When lithium copper zirconium telluride (LiCuZrTe₃) in No. 62 is calculated with B3LYP, the computed smallest direct gap is 1.10 eV, the computed band gap with SOC is 0.96 eV, the crystal density is 5.12 g/cc and the formation energy with respect to competing phases is 29 meV per atom.